| Compound | Space group | Functional | Calculated smallest direct gap [eV] |
|---|---|---|---|
| AlLaO₆ScY | R3 | HSE | 6.052 |